* La2AlFeO6 in Fm-3m, 1 + 1 superlattice: DFT-PBEsol (remark: doubtful: the run may have ended in a false, metastable or unconverged electronic or spin state) calculated density 6.851 g/cc, mean nearest-neighbour distance 2.042 Å, unit cell dimension a 7.622 Å, Al–neighbour distance averaged over the 6 closest atoms 1.871 Å, Fe–neighbour distance averaged over the 6 closest atoms 1.940 Å
* rhombohedral K$_{2}$FeRuO$_{6}$ in R$\bar{3}$m, #166, superlattice period 2 + 2: DFT-r2SCAN net magnetization 0.43 Bohr magnetons per atom
* Hf2NiCu3AlGa in P3m1, 2 + 2 superlattice: PET-OMat-S (machine-learned potential) E$_{f}$ -0.39 eV atom⁻¹
* ZrNbMo2SiGe in P21, 2 + 2 superlattice: r2SCAN+D3(BJ)-ATM V/N 16.3 Å3/atom
* tetragonal La$_{2}$Lu$_{2}$Ge$_{2}$O in I4/mmm, #139: HSE12s V/N 23.6 Å3/atom
* DyCuOSe in P4/nmm: DFT-HSE06 maximum local spin moment 4.921 Bohr magnetons
* LaCoInGaBi in Pmmm, 1 + 1 superlattice: HSEsol N(E) within ~0.4 eV of E$_{F}$ 0.400 states/eV per atom, Voigt–Reuss–Hill shear modulus 34.19 GPa, VRH-averaged elastic modulus E 89.48 GPa, Poisson's ratio (Voigt–Reuss–Hill average) 0.308, aggregate compressional wave velocity V$_{P}$ 3.812 km/s, transverse elastic wave velocity in the polycrystal 2.006 km/s
* orthorhombic TiCoGe in Pnma, #62: DFT-HSE06 E$_{f}$ -0.46 eV atom⁻¹
* orthorhombic Na$_{2}$ZnFeF$_{6}$ in Amm2, #38, superlattice period 2 + 2: DFT-r2SCAN net magnetization 0.40 Bohr magnetons per atom
* trigonal PdPt$_{2}$NiSiGe in P3m1, #156, superlattice period 2 + 2: DFT-PBEsol E$_{f}$ -0.51 eV atom⁻¹
* A15 Mo3Sn in Pm-3n: DFT-PBEsol N(E) within ~0.4 eV of E$_{F}$ 0.573 states/eV per atom
* rhombohedral Ti$_{3}$Ag$_{3}$Pt$_{2}$ in R$\bar{3}$m, #166, superlattice period 2 + 2: vdW-DF-cx (remark: doubtful: it includes the strain energy of another functional's geometry) E$_{f}$ -0.30 eV atom⁻¹